* AgCuVO4 (Pnma): DFT-r2SCAN elastic constant C11 152 GPa, elastic constant C12 69.1 GPa, elastic constant C13 71.8 GPa, elastic constant C22 152 GPa, elastic constant C23 71.6 GPa, elastic constant C33 141 GPa
* trirutile CoTa2O6: r²SCAN+U elastic constant C11 264 GPa, elastic constant C12 178 GPa, elastic constant C13 151 GPa, elastic constant C33 387 GPa, elastic constant C44 83.7 GPa, elastic constant C66 193 GPa